Q: What does rev-vdW-DF2 give for trigonal SnReTe₄ (P3m1)?
A: The ρ is 7.960 g/cm^3, the mean NN distance is 2.840 Å, the lattice parameter along the a axis is 3.972 Å, the c is 12.45 Å and the mean distance d_avg of the 6 nearest atoms from the Re site is 2.730 Å.